First-principles data

- K2NiF4-type C2S (110) (I4/mmm): r2SCAN surface energy 1.20 J/m²